Compound, Space group, Case, Theory, Theoretical band-gap energy [eV]
rhombohedral ordered MgSe0.5Te0.5(10-10) surface, R-3m, film thickness 10.4 Å, LDA, 0.3